Computed values

According to hybrid DFT (HSE06), Zn4Ni2Y (space group #139) (remark: without LO-TO splitting) has an ω_max(Γ) of 244 cm^-1.

At the HISS level, Pb5Se4Te (space group R-3m) (at 4 GPa) shows a V/N of 28.1 Å³/atom.

According to r2SCAN+D3(BJ), La4Te3SeS2 (space group Pm) has a V/N of 34.8 Å³/atom.

Experimentally, unstrained BaCO3 (aragonite type, Pnma) has a refractive index of 1.62 (average over the principal directions). According to HSE06+BSE, BaCO3 (space group #160) (+1% biaxial strain in the (0001) plane) has a binding energy Eb of the lowest-energy direct exciton of 2.161 eV and an index of refraction n at a wavelength of 589 nm accounting for electron-hole attraction of 1.785.